compound; space group; functional; result
CaMg₅Ga₂; No. 71; r2SCAN meta-GGA; "interband ε2 (0.5 eV) 37; interband ε2 (0.75 eV) 27; interband ε2 (1 eV) 24; interband ε2 (1.25 eV) 24; interband ε2 (1.5 eV) 33; interband ε2 (2 eV) 27"
Cs₈At₃Cl₄; No. 12; r2SCAN+rVV10; states at the Fermi level 0.054 per eV per atom
TiVGeC; No. 186; r2SCAN meta-GGA; "plasma frequency 4.43 eV; rms Fermi velocity 4.66 ×10⁵ m/s; resistivity times mean free path 12.7 ×10⁻¹⁶ Ω m²; lowest plasma frequency 3.96 eV; highest plasma frequency 4.64 eV; resistivity times mean free path along best axis 11.5 ×10⁻¹⁶ Ω m²"
chromium hexafluoride (CrF₆); No. 148; r2SCAN+rVV10; volume 12 Å³ per atom
Sr₃Pt₂Au; No. 65; r2SCAN meta-GGA; "width of hyperbolic range 0.00 eV; mean interband ε2 from 800 to 2500 nm 8.6"
CoAuSnSe₃; No. 63; r2SCAN meta-GGA; "electrons per atom (filled shells, Sn 5p) 2.1; electrons per atom (filled shells, Se 4p) 4.5; band centre from the Fermi level (filled shells, Se 4p) -3.42 eV"
MgPdPt; Pnma; r2SCAN meta-GGA; "reflectance (450 nm) 54 %; reflectance (550 nm) 58 %; reflectance (633 nm) 61 %; reflectance (650 nm) 61 %"
CuAg₁₄Ge; No. 38; r2SCAN meta-GGA; "field gradient Vzz (Cu) 1.25 ×10²¹ V/m²; field gradient's asymmetry (Cu) 0.02; quadrupole coupling size (Cu) 6.63 MHz; highest NQR line (Cu) 3.31 MHz"
Rb₂KPbBr₆; No. 14; r2SCAN+rVV10; "quadrupole coupling size (K) 0.930 MHz; highest NQR line (K) 0.467 MHz; field gradient Vzz (Pb) 3.33 ×10²¹ V/m²; field gradient's asymmetry (Pb) 0.33"
Ba₆SbI₃Br₂; No. 12; r2SCAN+rVV10; "mean Bader basin volume (Ba) 31.6 Å³; mean Bader basin volume (Sb) 57.3 Å³; mean Bader basin volume (I) 51.3 Å³; mean Bader basin volume (Br) 39.7 Å³"
TlNpSnSe₃; No. 11; r2SCAN+rVV10; "nearest neighbours (Sn–Se) 2.73 Å; nearest neighbours (Np–Se) 2.91 Å; nearest neighbours (Tl–Se) 3.15 Å"
C₄H₁₀CdN₆OS₂; No. 13; r2SCAN+rVV10; "elastic constant (C44) 6.5 GPa; elastic constant (C55) 10.4 GPa; elastic constant (C66) 5.9 GPa; elastic constant (C15) 0.3 GPa; elastic constant (C25) -0.8 GPa; elastic constant (C35) 5.7 GPa"
Na₃NiCr₂S₆; No. 12; r2SCAN meta-GGA; mean electron mass 8.80 electron masses
BaGa2SiS6; P1; r2SCAN meta-GGA; "bulk over shear modulus 1.84; longitudinal sound speed 4.22 km/s; transverse sound speed 2.37 km/s; mean sound speed 2.64 km/s; Debye temperature 275 K; minimum lattice thermal conductivity 0.61 W/(m K)"
La2YInN; P4/mmm; r2SCAN+rVV10; "absorption of a small sphere in water (400 to 700 nm) 20 μm²/μm³; absorption of a small sphere in water (700 to 1350 nm) 4.1 μm²/μm³"
NaBiIn₂Cl₆; No. 14; r2SCAN+rVV10; "electrons per atom (filled shells, Bi 6s) 2.0; band centre from the valence band top (filled shells, Bi 6s) -9.64 eV; electrons per atom (filled shells, Bi 6p) 1.8; electrons per atom (filled shells, In 5s) 2.0; band centre from the valence band top (filled shells, In 5s) -1.82 eV; electrons per atom (filled shells, In 5p) 0.7"